First-principles data

According to r²SCAN, Ni2NbSn (space group P6_3/mmc, No. 194) has a modulus of rigidity of 65.8 GPa, an elastic modulus of 176 GPa, a Poisson's ratio of 0.34, a mass density of 9.20 g/cm3, a bulk modulus B of 185 GPa and a universal elastic anisotropy index of 0.05. In experiments on Ni2NbSn (AlCu2Mn type, Fm-3m), the density is 9.34 g/cm³ (powder, X-ray density).